an intermediate of the gas-phase ligand exchange ScCp2Cl + AlCl3 → ScCpCl2 + AlCpCl2, singlet, with both the old and the new bonds by ωB97X-D3(BJ) => d(Al–C) for the bond formed by the reaction 2.04 Å, Mayer bond order of the Al–C bond formed in the reaction 0.91
intermediate (IM) formed from Al(CH3)3 and SiHCl en route to the insertion product Al(SiHClCH3)(CH3)2 in the gas phase, multiplicity 1, old and new bonds coexisting, off-pathway by ωB97X-D3(BJ) => r(Al–C) of the scissile bond 2.26 Å, Mayer bond index of the Al-C bond that the reaction cleaves 0.40, d(Al–Si) for the bond formed by the reaction 2.88 Å, Mayer bond order of the Al–Si bond formed in the reaction 0.14, d(Si–C) for the bond formed by the reaction 2.02 Å, Mayer bond order of the Si–C bond formed in the reaction 0.83
the reactant complex of the gas-phase protolysis Al(C2H5)2Cl + HCl → Al(C2H5)Cl2 + C2H6, singlet by ωB97X-D3(BJ) => r(Al–C) of the scissile bond 1.95 Å, Mayer bond index of the Al-C bond that the reaction cleaves 1.05, r(H–Cl) of the scissile bond 1.29 Å, Mayer bond index of the H-Cl bond that the reaction cleaves 0.93, d(Al–Cl) for the bond formed by the reaction 2.64 Å, Mayer bond order of the Al–Cl bond formed in the reaction 0.31
reactant complex of the gas-phase ligand exchange NbH3Cp2 + AlH3 → NbH4Cp + AlH2Cp, in the singlet electronic state by ωB97X-D3(BJ) => d(Al–C) for the bond formed by the reaction 3.17 Å, Mayer bond order of the Al–C bond formed in the reaction 0.03
prereaction complex for gas-phase formation of Al(CH3CH2O)(C2H5)2 and C2H6 from Al(C2H5)3 and CH3CH2OH by protonolysis, in the singlet electronic state by ωB97X-D3(BJ) => r(Al–C) of the scissile bond 1.99 Å, Mayer bond index of the Al-C bond that the reaction cleaves 0.98, r(H–O) of the scissile bond 0.97 Å, Mayer bond index of the H-O bond that the reaction cleaves 0.92, d(Al–O) for the bond formed by the reaction 2.00 Å, Mayer bond order of the Al–O bond formed in the reaction 0.44
TS for the homogeneous vapor-phase exchange of ligands that converts Al(CH3)2Cl and SiH2I2 into Al(CH3)ClI and SiH2ICH3, singlet PES by ωB97X-D3(BJ) => r_Al–C (breaking bond) 2.04 Å, Mayer bond index of the breaking Al···C bond 0.69, r_Si–I (breaking bond) 2.70 Å, Mayer bond index of the breaking Si···I bond 0.68, length of the forming Al–I bond 2.59 Å, Al–I Mayer bond order (forming bond) 0.68